Calculated properties

According to r2SCAN meta-GGA, K6ZrTi2O9 [#8] has a density of 3.16 g/cm³, an energy above competing phases of 9 meV/atom and a cohesive energy of 5.20 eV/atom.

According to r2SCAN meta-GGA, K2Si4O9 [P63/m] has an electronic permittivity of 2.63.